DFT results

V₃Zr₂C₂N₃ (I4mm, no. 107) by LDA (remark: doubtful: it includes the strain energy of another functional's geometry) → ΔE_f -1.1 eV per atom
ZrZnN₂ (Ima2, no. 46) by PET-MAD-S 1.6 (machine-learned potential) → ΔE_f -0.7 eV per atom
Mn₂CaAs₂ (P3̄m1, no. 164), biaxially strained by -1% in the (0001) plane by SevenNet-0 (machine-learned potential) → average volume per atom 19 Å³ per atom
L10 MnPt by r²SCAN (remark: not the ground state) → density of states within about 0.2 eV of the Fermi energy 0.256 states/eV per atom, Fermi-surface average of v_F 9.390 10⁵ m/s, spin polarisation in the vicinity of the Fermi level -7.83 %, max. atomic spin moment m_s 4.016 μB [observed: ordered moment = 4.3 μB (for Mn, neutron diffraction)]
HfGeSi₄N₈ (Pm, no. 6) by PBEsol → cell parameter a 7.856 Å, cell length b 3.012 Å, c 7.875 Å, density 4.798 g cm⁻³, average nearest-neighbor distance 1.762 Å, cell angle beta (conventional cell) 118.0 deg
Zn2CdSe3 (Cmc21) by MACE-MPA-0 (machine-learned potential) → average volume per atom 26 Å³ per atom
CuSbBr₄ (P2/m, no. 10) by r²SCAN (remark: doubtful) → electron band mass 0.34 m_e
AlInAsSb (R3m, no. 160), biaxially strained by -2.4% in the (0001) plane by PET-OMAD-S (machine-learned potential) → elastic strain energy 11.75 meV/atom, mean biaxial stress (tension positive) -2.851 GPa
Ta3W3N4 (P4mm), +0.5% uniaxial strain along [110] by MACE-MPA-0 (machine-learned potential) → elastic strain energy 0.393 meV/atom, uniaxial stress (+ tensile, − compressive) 2.191 GPa
TlGeI3 (R3m), -0.8% uniaxial strain along [0001] by LDA → harmonic average of the effective mass of holes over crystal directions 0.227 m_e
CrAuO₂ (C2/m, no. 12) by PBEsol → mean Au-site bond distance (CN = 6) 2.640 Å
Zn₂TlNaF₆ (Pmm2, no. 25) by PBEsol → average volume per atom 13 Å³ per atom
In₃Cu₄Au (P6̄m2, no. 187), 5 GPa by PBEsol → cell parameter a 2.923 Å, c 17.55 Å, density 10.18 g cm⁻³, average nearest-neighbor distance 2.590 Å, mean Cu-site bond distance (CN = 3) 2.430 Å
A15 GaMo₃, biaxially strained by -1% in the (001) plane by PBE → density of states within about 0.2 eV of the Fermi energy 0.461 states/eV per atom, elastic strain energy 5.031 meV/atom, mean biaxial stress (tension positive) -5.032 GPa
TaNb3C4 (Cmmm), on the lattice of TaNb3N4 by LDA (VWN) → calculated energy band gap 0.0 eV
PdAgLi₂ (Fm3̄m, no. 225) by LDA → lowest optical phonon frequency at Γ (imaginary shown as negative) 128.0 cm-1